Hf3Ti3VN7 [R3m, #160]
functional: r2SCAN
enthalpy of formation: -1.77 eV/atom